Simulation summary

Within PBEsol, Nb₃Se in Pm3̄n, No. 223 is found to have a bulk modulus B0 of 176 GPa. Within HISS, Bi₂CuNi in P3̄m1, No. 164 is found to have a theoretical energy gap of 0.00 eV. ScTi2Si2 in P4/mbm was studied in PBEsol, where its formation energy per atom equals -0.76 eV atom⁻¹. Within BEEF-vdW, MoP in I4₁md, No. 109 is found to have an average DOS within approximately ±0.2 eV of the Fermi level of 0.619 states/eV per atom and an average Fermi velocity of 3.881 10⁵ m/s.